DFT results

[PET-OMAD-S (machine-learned potential)] trigonal MoWN2 [P3m1, trigonal]: bulk modulus B = 273 GPa
[DFT-PBEsol] Ge3H, two-dimensional (2D) nanosheet, Br substitution at the outermost H sites: E_vac − E_VBM = 5.4 eV
[DFT-PBEsol] cubic MoC [F-43m, cubic], (1 1 0) face, thickness t = 4.9 Å: WF = 4.8 eV [measured: MoC (phase not stated): work function 3.8 eV]
[PBE0@PBE] rhombohedral Zn3S2Se [R3m, rhombohedral]: theoretical maximum gap around the Fermi energy = 3.498 eV, theoretical HOMO-LUMO energy gap ΔE_HL = 3.498 eV
[DFT-PBE] tetragonal Si3C2Ge [I-4m2, tetragonal], (1 0 0) face, thickness t = 4.9 Å: WF = 5.0 eV
[DFT (LDA)] SnGeO4, (100)-oriented slab, ~10 Å thick ({110} of the parent tetragonal lattice), outermost O replaced by Te: WF = 4.9 eV
[DFT (LDA)] 3R-TaS2 [R3m]: electronic density of states near the Fermi level (within about 0.2 eV) = 0.744 states/eV per atom, ⟨v_F⟩ = 2.777 10⁵ m/s
[DFT-PBE] LiZrNbCu [Pmm2], (010) surface, 15.2 Å film: specific surface energy = 1.3 J/m^2
[r2SCAN+rVV10] monoclinic TiZrN2O [Cc, monoclinic] (remark: doubtful: it includes the strain energy of another functional's geometry): enthalpy of formation = -2.3 eV per atom
[DFT-PBE] Si, neutral O interstitial defect (O_i), 54 atoms per supercell, pure elements as reference: E_f = -2.4 eV
[DFT-PBEsol] orthorhombic In2Al2PAs3 [Amm2, orthorhombic]: G_Hill = 33.61 GPa, E_Hill = 86.34 GPa, ΔH_mix relative to In4PAs3 (Amm2) and Al4PAs3 (Amm2) = 11.17 meV per atom, ν_VRH = 0.284, Vickers hardness H_V from an empirical formula = 5.076 GPa, polycrystalline longitudinal sound velocity = 4.960 km/s
[DFT-PBE] rhombohedral Si7Ge [R3, rhombohedral]: electronic density of states near the Fermi level (within about 0.4 eV) = 0.119 states/eV per atom
[HSE06@PBE] orthorhombic PbSe [Cmcm, orthorhombic], two-dimensional (2D) nanosheet, 2 monolayers: E_vac − E_VBM = 4.7 eV
[DFT-PBE] Ti5Nb2N7 [C2/m], neutral N vacancy (site 4 of 4), 42-atom cell: electronic density of states near the Fermi level (within about 0.4 eV) = 0.434 states/eV per atom
[DFT (LDA)] YIn3Ga3AlN8 [Pm]: enthalpy of formation = -0.7 eV per atom
[DFT-PBEsol] monoclinic Mo2W2Ta [C2/m, monoclinic], (1 0 0) face, thickness t = 6.5 Å: WF = 4.4 eV